Ag2 Mn1 Se4 Si1 (#31) by r²SCAN+rVV10 => E_f -0.46 eV atom⁻¹
La3Mg3Ni2Zn (P-62m) by r2SCAN => E_f -0.23 eV atom⁻¹